First-principles data

Compound & Space group & Case & Method & Volume [Å³/atom] \\
\hline
WMoP2As2 & Cm, no. 8 & - & DFT (PBEsol) & 15.6 \\
Ge2TeS3 & C2 & - & PET-MAD-S 1.6+D3(BJ) (machine-learned potential) & 26.2 \\
Ru-Co-Ni compound Ru2Co3Ni3 & P-4m2, no. 115 & - & PET-OMat-S (machine-learned potential) & 11.7 \\
Na4SiGeO6 & Cm & 2 + 2 superlattice & DFT-LDA & 12.8 \\